Calculated properties

RPBE on r2SCAN geometries gives Sc solute in molybdenum hemicarbide (Mo2C) (Pbcn) (Δμi ≤ 0 and vacancy E_f ≥ 0 as the only bounds on the rich limits, no limits from other compounds) (remark: the same calculation in r2SCAN missed its lab check) an equilibrium activation energy for diffusion by the Mo vacancy mechanism, relative to its most stable site (Mo-rich limit) of 5.01 eV and a C-rich equilibrium activation enthalpy of diffusion via V_Mo, with its most stable site as the zero of energy of 4.73 eV.
RPBE on r2SCAN geometries gives Ag solute in Mo3Al (Pm-3n) (Δμi ≤ 0 and vacancy E_f ≥ 0 as the only bounds on the rich limits, no limits from other compounds) (remark: the same calculation in r2SCAN missed its lab check; this route is in doubt) an equilibrium activation energy for diffusion by the Mo vacancy mechanism, relative to its most stable site (Mo-rich limit) of 6.05 eV and an Al-rich equilibrium activation enthalpy of diffusion via V_Mo, with its most stable site as the zero of energy of 4.91 eV.